{"compound": "bare hexagonal La2O3(0001)", "system": "C atom (bonded to O and Mo; one of 4 alike) of intact adsorbed Mo(CO)6, coverage 0.83 per nm²", "method": "HSE06 ΔSCF on r2SCAN+rVV10 geometries", "remark": "not checked against measurements; a bond of the surface opens; a little less sure, as it converged slowly", "core-level C 1s binding-energy shift (relative to C bonded to O and Mo in gaseous hexacarbonylmolybdenum) [eV]": -2.22}
{"compound": "wurtzite AlN", "space_group": "P63mc", "system": "Ge on Al's site next to Si on Al's site, charge -1, spin 1/2, about Cs symmetry, nucleus: Al with 4 N at 1.83 to 1.95 Å, 3.24 Å from the atom with the most spin, mean of 2 alike", "method": "DFT-HSE06", "remark": "this charge is never the stable one; the isotropic part lacks core polarization", "principal ²⁷Al hyperfine value (smallest in size) [MHz]": 7.88, "principal ²⁷Al hyperfine value (middle in size) [MHz]": 8.28, "principal ²⁷Al hyperfine value (largest in size) [MHz]": 10.1}
{"compound": "monoclinic Ga2O3", "system": "Al_Ga–Fe_Ga complex, charge 0, spin 5/2, on the Ga site with 6 O at a mean 2.00 Å and the Ga site with 6 O at a mean 2.00 Å, about C1 symmetry, nucleus: Al with 6 O at 1.89 to 2.00 Å, part of the defect, 3.03 Å from the atom with the most spin", "method": "DFT-HSE06", "quadrupole coupling eQVzz/h of ²⁷Al [MHz]": 2.33, "field-gradient asymmetry η": 0.13, "net spin on the atom (in its Voronoi cell) [electrons]": 0.002, "net s spin on the atom (in its PAW sphere) [electrons]": 0.001, "net p spin on the atom (in its PAW sphere) [electrons]": 0.001}
{"compound": "non-crystalline In-Zn oxide of metal composition In:Zn = 2:1", "system": "O atom (bonded to 2 In and 1 Zn at 1.94 to 2.09 Å), defect-free, melt-quenched sample 5", "method": "LAK on r2SCAN geometries", "remark": "such values missed their lab check; a learned potential made the glass; the sign means little, as η is near 1", "quadrupole coupling C_Q of ¹⁷O [MHz]": -4.06}
{"compound": "Al3 Ni2", "space_group": "No. 164", "system": "vacancy-mediated tungsten diffusion, at an Al lattice site with a paired Al vacancy, rich limits bounded by the pure elements or by spontaneously forming vacancies, no competing compounds included", "method": "optB86b-vdW on r2SCAN geometries", "remark": "the same calculation in r2SCAN missed its lab check; diffusion in real samples may be far faster", "activation energy of diffusion with equilibrium vacancies (Ni-rich) [eV]": 2.78, "activation energy of diffusion with equilibrium vacancies (Al-rich) [eV]": 3.81}
{"compound": "non-crystalline In-Ga oxide of metal composition In:Ga = 1:1", "system": "Ga atom (with a share of the trapped electrons; neighbours O at 1.93, 1.96 and 2.00 Å; nearest metal In at 2.80 Å; 1.57 Å from the defect) at an O vacancy (charge 0; the missing O was bonded to 3 In and 1 Ga; nearest metals Ga at 1.6 Å, In at 2.1 Å, In at 2.6 Å, In at 2.6 Å and Ga at 3.6 Å)", "method": "r2SCAN ΔSCF", "remark": "not checked against measurements; a learned potential made the glass", "core-level Ga 2p binding-energy shift (relative to its element's mean in the defect-free film) [eV]": -0.09}
{"compound": "B2 Nb1", "space_group": "No. 191", "system": "vacancy-mediated silver diffusion, Nb-site substitutional–vacancy pair, vacancy also on the Nb site", "method": "DFT-r2SCAN", "remark": "this method missed its lab check; the ideal crystal is unstable in this method; an upper bound", "activation energy of diffusion at a fixed vacancy concentration [eV]": 5.35}
{"compound": "non-crystalline In-Zn oxide of metal composition In:Zn = 1:5", "system": "O atom (bonded to 1 In and 3 Zn; 3.89 Å from the defect) at interstitial H (charge +1; as a hydroxyl; nearest metals Zn at 2.2 Å, Zn at 2.3 Å, Zn at 2.4 Å, Zn at 2.5 Å and Zn at 2.6 Å)", "method": "DFT-r2SCAN", "remark": "such values missed their lab check; a learned potential made the glass", "quadrupole coupling C_Q of ¹⁷O [MHz]": 2.36, "field-gradient asymmetry η": 0.83}
{"compound": "C1 Mo2", "space_group": "No. 60", "system": "interstitial silicon (Si_i) diffusion, axes a < c < b", "method": "DFT-r2SCAN", "remark": "not checked against measurements", "migration barrier (along [001]) [eV]": 1.53, "migration barrier (within the (010) plane) [eV]": 2.35, "migration barrier (in all three dimensions) [eV]": 2.50, "solution energy at the highest saddle (against bulk Si) [eV]": 5.12}
{"compound": "hydroxylated m-HfO2(-111) with terminal and bridging OH coverages of 2.3 and 2.3 nm⁻²", "system": "surface Hf atom (bonded to 6 O, and to S of the adsorbate; 1.6 Å below the adsorbate-free surface's top heavy atom) beside intact adsorbed COS, at a coverage of 0.76/nm²", "method": "HSE06 ΔSCF on r2SCAN+rVV10 geometries", "remark": "its lab check passed, but had no case like this; its calibration, in a metal, may not carry over; at best metastable, as a reacted form is lower; less sure for a transition metal in a compound", "core-level Hf 4f7/2 binding energy (from the vacuum level of the adsorbate-free surface, calibrated to one measured line) [eV]": 21.49}
{"compound": "InAl3P4", "space_group": "P-43m", "system": "Cr on In's site, an ordered alloy", "method": "r2SCAN with HSE06 band edges", "remark": "less sure for a partly filled d or f shell; a charge may not be stable; the host's gap may be too narrow; this method missed its lab check", "transition level above valence band (-1/-2) [eV]": 2.25, "transition level below conduction band (-1/-2) [eV]": 0.15}
{"compound": "clean GaAs(111)A-(2×2) surface", "system": "reaction CCl4(g) → CCl3* + Cl* (dissociative adsorption; CCl3 goes to the As atom and Cl to the Ga atom) at two bonded surface atoms (bare Ga and bare As), in-plane supercell area 1.66 nm²", "method": "r2SCAN+rVV10", "zero-point correction to the activation barrier (from the adsorbed state) [eV]": -0.03, "zero-point correction to the transition-state energy (relative to the separated reactants) [eV]": -0.02, "zero-point correction to the adsorption energy before reaction [eV]": 0.01, "zero-point correction to the reaction energy (from the separated reactants to the product) [eV]": 0.00}